DFT results

formula, space group, case, theory, remark, result
V9W4, "R-3m, no. 166", "neutral vacancy on the tungsten sublattice (15-fold site), supercell of 52 atoms", DFT-PBEsol, -, density of states within about 0.4 eV of the Fermi level 0.956 states/eV per atom
CoCuAl3, "R3m, no. 160", -, DFT-HSE06, -, density of states within about 0.4 eV of the Fermi level 0.299 states/eV per atom; spin polarisation near the Fermi level -17.71 %; largest spin moment on one atom 1.875 μB
Y3Zn2Al7, "R-3m, no. 166", "neutral zinc on the aluminum site (6-fold site), supercell of 48 atoms", DFT-HSE06, -, density of states within about 0.4 eV of the Fermi level 0.260 states/eV per atom
V3Al2C, "P4132, no. 213", -, SOGGA11, -, density of states within about 0.4 eV of the Fermi level 0.546 states/eV per atom
SrNiGa3, I4mm, -, DFT-PBEsol, -, density of states within about 0.4 eV of the Fermi level 0.502 states/eV per atom
TaZn3, "P4/mmm, no. 123", -, rev-vdW-DF2, -, density of states within about 0.4 eV of the Fermi level 0.261 states/eV per atom
SrLaTi2O6, "I-42m, no. 121", "neutral lanthanum on the titanium site, supercell of 40 atoms", DFT-PBEsol, -, density of states within about 0.4 eV of the Fermi level 0.225 states/eV per atom
V3Cr3W2, "R-3m, no. 166", -, DFT-r2SCAN, -, density of states within about 0.4 eV of the Fermi level 0.775 states/eV per atom
Mn2FeGeN, "I4/mcm, no. 140", -, DFT-r2SCAN, doubtful: it relaxed to a cell whose proportions differ from the given one's by over 8%, density of states within about 0.4 eV of the Fermi level 0.588 states/eV per atom; spin polarisation near the Fermi level -61.31 %; largest spin moment on one atom 3.287 μB
Sr2RhNi3Sb4, "C222, no. 21", "palladium substituting for nickel (4-fold site), site fraction 1/9", DFT-r2SCAN, -, density of states within about 0.4 eV of the Fermi level 0.571 states/eV per atom
Sr2Au4Ga3Al, C222, -, r²SCAN+SOC, -, density of states within about 0.4 eV of the Fermi level 0.415 states/eV per atom
Y2RuPt3Ga4, "P-4m2, no. 115", -, BEEF-vdW, -, density of states within about 0.4 eV of the Fermi level 0.521 states/eV per atom
CuAl2-type Ta2Ni, "I4/mcm, no. 140", "platinum substituting for nickel, site fraction 1/8", AM05, -, density of states within about 0.4 eV of the Fermi level 0.910 states/eV per atom
Ta6W5Co, "Immm, no. 71", -, DFT-HSE06, -, density of states within about 0.4 eV of the Fermi level 0.469 states/eV per atom
PtSeTe, "C2/m, no. 12", "neutral vacancy on the platinum sublattice (next to 3 Se and 3 Te), supercell of 36 atoms", rVV10, -, density of states within about 0.4 eV of the Fermi level 0.379 states/eV per atom
TaMo3, "P4/nmm, no. 129", "zirconium substituting for tantalum, site fraction 1/8", r²SCAN+SOC, -, density of states within about 0.4 eV of the Fermi level 0.441 states/eV per atom
NbW2MoTe8, "P3m1, no. 156", "aluminum substituting for tungsten (site 1 of 2), site fraction 1/6", DFT-HSE06, -, density of states within about 0.4 eV of the Fermi level 0.392 states/eV per atom
tetragonal YC2, I4/mmm, "S substituting for C, 3.12% S", HISS, -, density of states within about 0.4 eV of the Fermi level 0.211 states/eV per atom
Nb2SiC, "P63/mmc, no. 194", -, DFT-PBEsol, -, density of states within about 0.4 eV of the Fermi level 0.387 states/eV per atom
SrLa3Rh8, "R3m, no. 160", -, DFT (LDA), -, density of states within about 0.4 eV of the Fermi level 0.857 states/eV per atom
YSi, Cmcm, -, DFT-PBEsol, -, density of states within about 0.4 eV of the Fermi level 0.590 states/eV per atom; shear modulus (Hill average) 65.86 GPa; Young's modulus (Hill average) 159.6 GPa; Poisson's ratio (Hill average) 0.212; longitudinal speed of sound in a polycrystal 6.255 km/s; transverse speed of sound in a polycrystal 3.783 km/s
TiSe2, C2/m, -, r²SCAN+D3(BJ)-ATM, -, density of states within about 0.4 eV of the Fermi level 0.280 states/eV per atom
AgAl5, "P3m1, no. 156", "neutral interstitial aluminum, supercell of 48 atoms", DFT-HSE06, -, density of states within about 0.4 eV of the Fermi level 0.328 states/eV per atom
Pt3NiCuAl3, "R3, no. 146", "palladium substituting for nickel, site fraction 1/4", DFT-HSE06, -, density of states within about 0.4 eV of the Fermi level 0.332 states/eV per atom